DFT results

We ran r2SCAN+U+rVV10 on the (-111) surface plane of (VO)2(SO4)2·H2O in P-1, #2 (remark: perhaps lowered by a distortion) and found that its surface energy is 0.4 J/m².

We ran HSE on Ru(N2)2(CN)2 in Fmm2 and found that its calculated least direct gap is 3.41 eV and its calculated band gap with spin-orbit coupling is 3.40 eV.

When Ca3 O1 Zn1 in Pm-3m, #221 is calculated with GGA-PBEsol, the shear modulus is 30 GPa and the Young's modulus is 75 GPa.

We ran r2SCAN+rVV10 on Cd1 Na1 Rb1 Te2 in Cmc2_1, #36 and found that its bulk modulus is 22 GPa.

When H at an interstitial site in ordered WSe0.5S1.5 in P6_3/mmc, #194 is calculated with r2SCAN+rVV10, against HSE06's band edges, the defect's deepest level, from the nearer band edge is 0.33 eV, the defect's donor level, below the conduction-band bottom is 0.33 eV, the defect's acceptor level, above the valence-band top is 1.23 eV and the formation energy of interstitial H⁺ at the valence-band top is 1.30 eV.

When Be4Se3S in P-43m is calculated with HSE, the calculated band gap is 3.4 eV.

We ran r²SCAN on Al2 O12 Pb1 Sb2 Sr3 in P-4m2, #115 and found that its net magnetic moment is 0.0 μB per atom.

When Te4 V1 in P4/mcc, #124 is calculated with HSE, the calculated least direct gap is 0.64 eV.